| Formula | Symmetry | System | Theory | Remark | Result |
|---|---|---|---|---|---|
| 2H-barium nickelate | P6<sub>3</sub>/mmc, hexagonal | Mo<sub>Ni</sub> center, 1 in 6 | SOGGA | - | net spin magnetisation per cell 2.001 μ_B; max. atomic spin moment m<sub>s</sub> 0.611 μ_B |
| RbAcIn<sub>2</sub>Br<sub>6</sub> | R3, rhombohedral | - | B3PW91 | - | computed maximum gap around the Fermi energy 4.433 eV; computed energy gap between occupied and unoccupied states 4.433 eV |
| KCu<sub>3</sub>Se<sub>2</sub> | C2/m, monoclinic | Zn<sub>Cu</sub> center (9-fold site), 1 in 18 | mBEEF | doubtful: it includes the strain energy of another functional's geometry | energy of substitution 0.64 eV |
| YFe<sub>4</sub>Si<sub>2</sub> | P4<sub>2</sub>/mnm, tetragonal | (100) surface, 7.0 Å film | HISS | - | computed band-gap energy 0.00 eV |
| Al2B4N3P3 | C222 | neutral P vacancy (next to 4 B), 48-atom cell, from the pure elements | SevenNet-l3i5 (machine-learned potential) | - | formation energy 0.76 eV |
| KICl<sub>2</sub> (potassium dichloroiodate) | P6<sub>3</sub>/mmc, hexagonal | - | SevenNet-0 (machine-learned potential) | doubtful: it relaxed to a cell whose proportions differ from the given one's by over 8% | formation energy per atom -1.19 eV per atom |
| VMo<sub>5</sub> | Cmmm, orthorhombic | - | DFT-LDA | - | density of electronic states g(E) within roughly 0.2 eV on either side of the Fermi level 0.546 states/eV per atom |
| L12 AgCu<sub>3</sub> | Pm-3m, cubic | (111) surface, 4.3 Å film | EAM (force field) | - | surface formation energy 1.26 J/m2 |
| HfNbInC | P-3m1, trigonal | - | SevenNet-0 (machine-learned potential) | without LO-TO splitting | highest optical phonon frequency at Γ 555 1/cm |
| ordered MoS<sub>1.5</sub>Te<sub>0.5</sub> | P-3m1, trigonal | neutral Te<sub>S</sub> center (site 2 of 3), 36-atom cell, from the pure elements | r²SCAN+D3(BJ) | - | formation energy 1.12 eV |
| Ti<sub>2</sub>NbRh<sub>3</sub> | P4/mmm, tetragonal | - | r²SCAN | - | atomic volume 15.0 Å^3/atom |
| ScIrRuAs<sub>2</sub> | F222, orthorhombic | - | M11-L | - | computed band-gap energy 0.00 eV |
| Zr2Ti2VC5 | R-3m | - | GGA-PBEsol | - | density of electronic states g(E) within roughly 0.4 eV on either side of the Fermi level 0.267 states/eV per atom |
| Ru<sub>6</sub>GeSi<sub>5</sub> | Pmmm, orthorhombic | neutral V<sub>Si</sub> center (site 1 of 3), 24-atom cell | DFT-LDA | - | density of electronic states g(E) within roughly 0.4 eV on either side of the Fermi level 0.389 states/eV per atom |
| MgZnIn | P-6m2 | (11-20) surface, 9.3 Å film | r²SCAN | - | surface formation energy 0.67 J/m2 |
| Pd<sub>2</sub>Sn<sub>4</sub>Sb | R-3m, rhombohedral | neutral Sn<sub>Sb</sub> center, 28-atom cell, from the pure elements | OFR2 | doubtful: it includes the strain energy of another functional's geometry | formation energy -0.12 eV |
| SnGeBi<sub>4</sub>Te<sub>8</sub> | Cm, monoclinic | two-dimensional structure, 1 layer | HSE06@PBE | - | computed direct band gap 0.785 eV |
| BaNi<sub>2</sub>SnSb | P4/nmm, tetragonal | neutral V<sub>Ba</sub> center, 30-atom cell, from the pure elements | r²SCAN+SOC | doubtful: it includes the strain energy of another functional's geometry | formation energy 3.66 eV |
| Mg<sub>3</sub>V<sub>2</sub>O<sub>8</sub> (magnesium orthovanadate) | Cmce, orthorhombic | W<sub>Mg</sub> center (site 1 of 2), 1 in 6 | GGA-PBEsol | doubtful: the moment doesn't fit the electron count, so bands are partly filled on this k-mesh | net spin magnetisation per cell 2.787 μ_B; max. atomic spin moment m<sub>s</sub> 0.717 μ_B |
| beta-W-type Nb<sub>3</sub>In | - | Hf<sub>In</sub> center, 1 in 8 | r²SCAN | - | a 5.310 angstrom; average distance from the dopant site to its 12 nearest neighbors 2.969 angstrom; volume change per atom 0.190 % |
| Sc<sub>6</sub>PtSn<sub>2</sub> | P31m, trigonal | neutral V<sub>Sc</sub> center (14-fold site), 27-atom cell | HSE | - | density of electronic states g(E) within roughly 0.4 eV on either side of the Fermi level 0.785 states/eV per atom |
| antifluorite rubidium oxide | - | (110) surface, 14.2 Å film | GGA-PBEsol | - | electron affinity (EA) 1.23 eV |
| Ga<sub>2</sub>PBi | I-42d, tetragonal | neutral V<sub>Bi</sub> center, 32-atom cell, from the pure elements | r²SCAN | - | formation energy 2.61 eV |
| Pt<sub>3</sub>GeBi<sub>5</sub> | - | (10-10)-oriented slab, about 11 Å thick (on the ordered crystal's own axes), with Sb for the outermost Bi | DFT-LDA | doubtful | density of electronic states g(E) within roughly 0.2 eV on either side of the Fermi level 0.617 states/eV per atom |